First-principles data

the (001) rock-salt HfN surface (9.0 Å film) was studied in WC, where its density of states within about 0.2 eV of the Fermi energy equals 0.420 states/eV per atom. the (112̄0) Ru₃Cu surface (space group #187) (8.1 Å film) was studied in PBEsol, where its calculated band gap equals 0.0 eV. Within PBEsol, the (11-20) surface of PdNi (space group R-3m) (8.1 Å film) is found to have a total magnetic moment per atom of 0.5 Bohr magnetons per atom. the (0001) Sc₂O₃ surface (space group #167) (9.6 Å film) was studied in r2SCAN, where its E_surf equals 1.5 J/m2.